DFT results

At the RPBE//rev-vdW-DF2 level, the reaction MoCp2Cl2* + BH2* → MoCp2Cl* + BH2Cl* on Mo(110) (remark: the barrier may be far too high, as the path may not begin at the reactant's lowest pose) shows an activation barrier from the separately adsorbed reactants of 1.57 eV.
At the B2GP-PLYP-D3(BJ)//ωB97X-D3(BJ) level, the gas-phase dissociation Hf(NH2)(NMe2)3 → Hf(NH2)(NMe2)2 + NMe2 (remark: not checked against measurements) shows a bond dissociation energy at 0 K of 4.15 eV.
According to hybrid DFT (HSE06), a P-for-Si substitution in sinoite (Si2N2O) (charge -2, spin 1/2, about C1 symmetry, nucleus: Si with 3 N at 1.63 to 1.78 Å and 1 O at 1.66 Å, 3.94 Å from the atom with the most spin) (remark: this charge is never the stable one; the isotropic part lacks core polarization) has an isotropic ²⁹Si hyperfine coupling a of -5.85 MHz and an axial ²⁹Si hyperfine coupling b (A∥ = a + 2b) of -1.40 MHz.
At the PBE0-D3(BJ)//ωB97X-D3(BJ) level, the product complex of the gas-phase ligand exchange TaF5 + Si2H6 → TaHF4 + SiH3SiH2F (singlet) (remark: not checked against measurements) shows an enthalpy at 298 K relative to the separated reactants of 30.1 kJ/mol.
According to PBE0-D3(BJ)//ωB97X-D3(BJ), the gas-phase dissociative electron attachment e⁻ + COCl2 → CCl2 + O⁻ (remark: not checked against measurements) has a thermochemical threshold energy at 0 K of 5.88 eV.
At the transition-state theory on r2SCAN+rVV10 level, one Kr atom in Si4O5N2 in the amorphous state (passing through a ring of 6 Si, 3 N and 3 O at one periodic cell's bottleneck, centred 1.98 Å from the nearest atom of the undisturbed structure, closest contact 2.69 Å between Kr of the gas and O of the glass) (remark: not checked against measurements; a learned potential made the glass; uncertain by an order of magnitude or more; a real film may be far more permeable) shows a log10 of the permeability in mol/(m s Pa) (that cell's, dilute gas, 25 °C) of -57.3, a log10 of the permeability in mol/(m s Pa) (that cell's, dilute gas, 200 °C) of -41.4, a log10 of the permeability in mol/(m s Pa) (that cell's, dilute gas, 400 °C) of -33.4 and a log10 of the permeability in mol/(m s Pa) (that cell's, dilute gas, 900 °C) of -25.2.
According to r2SCAN ΔSCF on r2SCAN+rVV10 geometries, a C atom (in a molecule with no bond to the surface; bonded to 4 C) of intact adsorbed tBuCOOH on α-cristobalite SiO2(101) slab with single (Q3) silanols at a coverage of 4.9 nm⁻² (areal coverage of 0.61 per square nanometer) (remark: its lab check passed, but had no case like this) has a core-level C 1s binding energy (from the vacuum level of the adsorbate-free surface, calibrated to one measured line) of 291.23 eV.
At the ωB97M-V//PBE0-D3(BJ) level, the gas-phase reaction CH3NH2 → CH2NH2 + H (remark: not checked against measurements) shows a reaction enthalpy at 298 K of 383.6 kJ/mol.
According to DFT (r2SCAN), the CsCl-type RhAl(110) / C11b WSi2(110) junction (bottom layer named first, 11:8 surface-cell coincidence, residual strain ≤ 2.1%, close-packed rows at 13° to those of the preceding crystal) (remark: an idealized interface) has a net Bader charge per area of the lower RhAl of 1.1 e/nm² and a net Bader charge per area of the upper WSi2 of -1.1 e/nm².
According to RPBE-D3//r2SCAN+rVV10, CF2 adsorbed on bare Si(100), with buckled dimers (p(2×2)) (coverage 0.85 per nm², intact) (remark: the same calculation in r2SCAN+rVV10 missed its lab check) has an adsorption energy (negative if bound) of -2.08 eV.
At the transition-state theory on rev-vdW-DF2//r2SCAN+rVV10 level, the reaction BuSH → SBu* + H* (by S-H scission; BuSH = butanethiol) on pristine amorphous HfO2 (surface cell area 1.19 nm², p = 10 Pa) (remark: this method missed its lab check on sticking probabilities; no saddle was found; one patch of a glass that a learned potential made) shows a log10 of the forward rate per site in s⁻¹, ignoring the reverse reaction (250 °C) of 4.4.
At the LDA on r2SCAN+rVV10 geometries level, a vacuum-separated Hf0.5Zr0.5O2 (011) slab containing 8 cation layers and constructed from the monoclinic structure (space group P21/c) (interleaved Hf and Zr planes, top and bottom surfaces each with 1 H2O adsorbed per 38 Å² cell) (remark: not checked against measurements; sensitive to the arrangement of H) shows a magnitude of the difference between its faces' vacuum levels of 0.01 eV.
According to optB88-vdW//rev-vdW-DF2, dissociation of adsorbed MoCl4 into MoCl3* and Cl* on Si-terminated t-MoSi2(112) (tetragonal) (remark: the same calculation in rev-vdW-DF2 missed its lab check; the barrier may be too low, as DFT didn't follow the whole path; it probably has a faster way to split) has an activation barrier from the adsorbed reactant of 0.04 eV and an energy of the transition state relative to the gas-phase reactant of -2.65 eV.
At the ωB97X-D3(BJ) level, gaseous IrH(CO)⁺ (doublet, cation of: carbonylhydridoiridium) shows a Ir-H distance of 1.532 Å, a Ir-C distance of 1.840 Å and a C-Ir-H angle of 85 degrees.
At the r2SCAN on r2SCAN+rVV10 geometries level, the reaction Si-O + H2 → Si-H + H-O of one molecule with one Si-O bond in phosphosilicate glass (P/Si molar ratio 0.125, simulated as Si32P4O74) (scissile bond of 1.63 Å chosen to give a low-energy product, attacked Si center 4-fold coordinated by O, departing O 2-fold by Si with a bond angle of 156°) (remark: barely checked against measurements; the glass is a bond-switching model; probably about 0.2 eV too low, to judge by coupled cluster on molecules) shows a transition-state energy (relative to the free gas and the empty glass) of 2.62 eV and an activation barrier (from the molecule's lowest state beside the bond) of 2.29 eV.
At the optB88-vdW//rev-vdW-DF2 level, the reaction IrH(PF3)4(g) + 10 Al(CH3)2Cl(g) + 13 H2(g) → IrAl(s) + 5 Al(CH3)Cl2(g) + 4 AlF3(g) + 15 CH4(g) + 4 PH3(g) (remark: this method missed its lab check, putting depositions too far uphill) shows an electronic reaction energy of -18.20 eV, a reaction free energy with each gas at 1 bar (200 °C) of -18.97 eV, a reaction free energy with each gas at 1 bar (300 °C) of -19.36 eV and a reaction free energy with each gas at 1 bar (400 °C) of -19.70 eV.
At the rev-vdW-DF2//r2SCAN+rVV10 level, the reaction [C2H3O2]* + MoF6 → F* + [C2H3O2]MoF5* at a full inhibitor layer of acetic acid (bound by AcOH → C2H3O2* + ½ H2; 5.6 per nm²), less one molecule per cell, on TiN (100), bare (cell footprint 1.78 nm²) (remark: not checked against measurements) shows a transition-state energy (relative to the separated reactants) of -1.09 eV and an activation barrier (from the adsorbed state) of 1.95 eV.
According to PBE0-D3(BJ)//ωB97X-D3(BJ), the gas-phase dissociative electron attachment e⁻ + nPrOH → C2H5⁻ + CH2OH (parent molecule: 1-propanol) (remark: not checked against measurements) has a thermochemical threshold energy at 0 K of 3.86 eV.
According to DFT (LDA), wurtzite-structure AlN with 27.1% of its cation sites occupied by Sc ((0001) film, +1% epitaxial strain, one Al35Sc13N48 SQS supercell, single-domain state) (remark: not checked against measurements) has a piezoelectric constant d33,f of a clamped film (along its normal) of 14.90 pm/V.
At the harmonic transition-state theory on optB88-vdW//rev-vdW-DF2 level, NiAl(110), Al/Ni-terminated: cyclo[CCHCHCHCH]* → cyclo[CCCHCHCH]* + H* (remark: the same calculation in rev-vdW-DF2 missed its lab check on barriers) shows a log10 of the forward rate constant in s⁻¹ (200 °C) of 6.9, a log10 of the forward rate constant in s⁻¹ (300 °C) of 8.0, a log10 of the forward rate constant in s⁻¹ (400 °C) of 8.8 and a log10 of the backward rate constant in s⁻¹ (300 °C, per site at unit coverages) of 8.1.
At the RPBE//rev-vdW-DF2 level, the reaction Ru(cymene)(chd)* → Ru(cyclo[C(CH(CH3)2)CHCHC(CH2)CHCH])(chd)* + H* on Ru(0001) precovered with 10.1 H per nm² (1.59 nm² cell, chd: 1,3-cyclohexadiene, cymene: p-cymene) (remark: the search may have missed a lower arrangement of the layer; any barrier to entering the layer is left out) shows an energy of the transition state relative to the gas-phase reactant of 1.84 eV.
According to harmonic transition-state theory on optB88-vdW//rev-vdW-DF2, the reaction TiCp2* + H* → Ti(Cp)* + CpH* on Al-terminated Al3Ti(110) (remark: the same calculation in rev-vdW-DF2 missed its lab check on barriers; a lower path, on which other bonds change too, may exist; the barrier may be far too high, as the path may not begin at the reactant's lowest pose; the path may not begin at the reactant's pose; DFT didn't follow the whole path) has a log10 of the backward rate constant in s⁻¹ (300 °C, per site at unit coverages) of 3.5.
At the DFT (r2SCAN) level, an O atom (of a hydroxyl; neighbours In at 2.19 Å (which has 5 O), In at 2.25 Å (5 O), In at 2.54 Å (6 O); H at 0.978 Å; 0.98 Å from the defect) at interstitial H (charge +1; as a hydroxyl; nearest metals In at 2.6 Å, In at 2.6 Å, In at 2.6 Å, In at 3.1 Å and In at 3.5 Å) in In2O3 in the amorphous state (remark: not checked against measurements; a learned potential made the glass; without the cell's charged background, about 0.2 eV higher per unit of positive charge; with the core hole its sign may differ) shows an initial-state O 1s binding-energy shift (relative to its element's mean in the defect-free film) of 1.08 eV and an initial-state O 1s binding-energy shift (relative to the same atom without the defect) of 1.56 eV.
At the optB88-vdW//rev-vdW-DF2 level, dissociation of adsorbed SiH2F2 into SiHF2* and H* on Si-terminated NiSi2(111) (remark: the same calculation in rev-vdW-DF2 missed its lab check) shows an activation barrier from the adsorbed reactant of 0.61 eV and an energy of the transition state relative to the gas-phase reactant of 0.33 eV.